Calculations on an intermediate of the gas-phase silylation RhCp(CO)2 + SiH4 → Rh(SiH3)(CO)2 + CpH (spin singlet, Rh-C retained and Rh-Si formed, other reacting bonds absent) with ωB97X-D3(BJ) yield a Rh–C separation for the bond that undergoes scission in the reaction of 2.18 angstrom, a Mayer bond index of the Rh-C bond that the reaction cleaves of 1.12, a H–Si separation for the bond that undergoes scission in the reaction of 2.35 angstrom, a Mayer bond index of the H-Si bond that the reaction cleaves of 0.10, a Rh–Si distance (bond formed in the reaction) of 2.30 angstrom and a Mayer bond order (MBO) of the Rh–Si bond created during the reaction of 0.92.